Calculated properties

The (010) surface of CuZnGaSe3 in Cm (7.9 Å film) was studied in PBEsol, where its surface energy γ equals 0.39 J/m2.

Within optB86b-vdW, a (10-10) film of Mg3La3PdIn2 (about 13 Å thick (on the ordered crystal's own axes), with Sn for the outermost In) is found to have a work function φ of 3.16 eV.

Within HSE06, the (100) surface of FeIr2 in C2/m (18.6 Å film) (remark: not the ground state) is found to have a density of states within about 0.2 eV of the Fermi energy of 0.574 states/eV per atom, a spin polarization near EF of -4.29 % and a highest spin magnetic moment among all atomic sites of 3.525 Bohr magnetons.

A (100)-oriented slab of Co2NiW (~9 Å thick ({110} of the parent tetragonal lattice)) was studied in PBEsol, where its cell parameter a equals 3.601 Å, its lattice constant b equals 6.988 Å, its mean nearest-neighbour (NN) spacing equals 2.448 Å and its vertical distance between the top and bottom atoms equals 7.148 Å.

monoclinic Mg4Se3SnTe2 in Cm, No. 8 was studied in r2SCAN+rVV10, where its electron band mass equals 0.89 m_e.

Within MACE-MPA-0 (machine-learned potential), NdZnAsO in P4/nmm is found to have a formation energy per atom of -1.87 eV per atom.

Sc substituting for Zr (14-fold site) in Zr6FeSb2 in P31m (1 in 18) was studied in r2SCAN+SOC, where its density of states within about 0.4 eV of the Fermi energy equals 0.910 states/eV per atom.

Within HSE12, a Sb_Bi center in orthorhombic BiNi2Sc4Zr in Fmmm, No. 69 (1 out of 4) is found to have a density of states within about 0.4 eV of the Fermi energy of 0.480 states/eV per atom.

Within HSE06, a neutral Cu_i center in monoclinic BaF5La in C2/c, No. 15 (cell size N_atoms = 28) is found to have a calculated largest Eg near the Fermi energy of 2.591 eV, a calculated occupied-unoccupied gap of 1.702 eV, a total spin magnetic moment of the cell of 1 Bohr magnetons and a highest spin magnetic moment among all atomic sites of 0.123 Bohr magnetons.

Within PET-MAD-S 1.6 (machine-learned potential), tetragonal IrN2Sr2 in I4/mmm, No. 139 is found to have a cell volume per atom of 19.3 Å³/atom.

trigonal IMgO6Tl (11-20) in P312, No. 149 (film thickness 10.4 Å) was studied in r²SCAN, where its surface energy γ equals 1.29 J/m2.

rhombohedral MnO6Ti2Zn in R3, No. 146 was studied in r²SCAN, where its highest spin magnetic moment among all atomic sites equals 4.238 Bohr magnetons.

Within GAM, hexagonal MoNi2 (10-11) in P6/mmm, No. 191 (film thickness 10.2 Å) (remark: doubtful: it includes the strain energy of another functional's geometry) is found to have a surface energy γ of 2.70 J/m2.

cubic Nb3Rh (110) in Fm-3m, No. 225 (film thickness 6.8 Å) was studied in r2SCAN+SOC, where its work function φ equals 4.50 eV.

Within HSE06, rhombohedral CdPb3S5Sn in R3m, No. 160 is found to have a calculated band gap of 0.80 eV.

Within r²SCAN, trigonal Ag7Pd2 (0001) in P-31m, No. 162 (film thickness 6.9 Å) is found to have a mean nearest-neighbour (NN) spacing of 2.834 Å, a film thickness t from the outermost nuclear positions of 4.606 Å and a minimum distance between any two atoms of 2.833 Å.